surface reaction N₂H₄(ad) → NH₂NH(ad) + H(ad) on ethylbenzene-modified Ru(10-15) (1.8 molecules nm⁻²), 1.69 nm² cell, PhEt: ethylbenzene by optB88-vdW//rev-vdW-DF2 (remark: the same calculation in rev-vdW-DF2 missed its lab check on clean surfaces' barriers) -> ETS − EIS, with the adsorbed reactant as initial state 0.70 eV, reverse Ea relative to isolated adsorbed products 1.46 eV
decomposition of CH₃CHNCH₃* into CH₃CNCH₃* and H* over Ni/Si-terminated NiSi(010) (lattice constants ordered b < a < c) by RPBE//rev-vdW-DF2 -> ETS − EIS, with the adsorbed reactant as initial state 0.69 eV, ETS − E(gas-phase reactant) -0.38 eV
the reaction C2H4* → CH2CH* + H* on Rh(100) by RPBE//rev-vdW-DF2 -> ETS − EIS, with the adsorbed reactant as initial state 0.57 eV, ETS − E(gas-phase reactant) -0.09 eV
the reaction Ir(C2H4)2(acac)* → Ir(CH3C(O)CC(CH3)O)(C2H4)2* + H* on Ir(211) precovered with 1.6 acac per nm², 1.82 nm² cell, acac: acetylacetonate by RPBE//rev-vdW-DF2 (remark: the layer has a lower arrangement that the search missed; the layer rearranges into a higher form than its reference, and a lower one may exist; the search may have missed a lower arrangement of the layer; the reactant is unbound in this method, so this means little) -> ETS − EIS, with the adsorbed reactant as initial state 1.31 eV
the reaction AlH(CH3)2* → Al(CH3)2* + H* on Al-terminated RuAl(100) precovered with 1.9 chd per nm², 1.61 nm² cell, chd: 1,3-cyclohexadiene by optB88-vdW//rev-vdW-DF2 (remark: the same calculation in rev-vdW-DF2 missed its lab check on clean surfaces' barriers; the program warned about an electronic state) -> ETS − EIS, with the adsorbed reactant as initial state 1.02 eV, reverse Ea relative to isolated adsorbed products 0.32 eV, ETS − E(gas-phase reactant) -1.05 eV
MoOCl₄* → MoCl₄* + O* on Mo(321) precovered with 5.4 Al/nm², slab area 1.11 × 10⁻¹⁴ cm² per cell by r2SCAN+rVV10//rev-vdW-DF2 (remark: the same calculation in rev-vdW-DF2 missed its lab check on clean surfaces' barriers; an adsorbed state may be short-lived; it may split as it lands) -> ETS − EIS, with the adsorbed reactant as initial state 0.49 eV
Co(CO)₃(NO)* dissociation to Co(CO)₃* and NO* on the Si-terminated CoSi₂(111) surface at a precoverage of 8.1 H nm⁻², slab area 1.12 × 10⁻¹⁴ cm² per cell by RPBE//rev-vdW-DF2 (remark: the layer rearranges into a lower form than its reference; counts from the reactant's rearranged layer; the top may be too high, as its layer is in a higher form than the reactant's; DFT didn't follow the whole path; the reactant is unbound in this method, so this means little) -> ETS − EIS, with the adsorbed reactant as initial state 1.23 eV
decomposition of Ti(C₆H₆)₂* to Ti(C₆H₆)* + C₆H₆* on C54-structured TiSi₂(111) with Si termination and a precoverage of 8.8 Si/nm², slab area 1.82 × 10⁻¹⁴ cm² per cell by optB88-vdW//rev-vdW-DF2 (remark: the same calculation in rev-vdW-DF2 missed its lab check on clean surfaces' barriers; the search may have missed a lower arrangement of the layer; DFT didn't follow the whole path) -> ETS − EIS, with the adsorbed reactant as initial state 0.79 eV, ETS − E(gas-phase reactant) -1.28 eV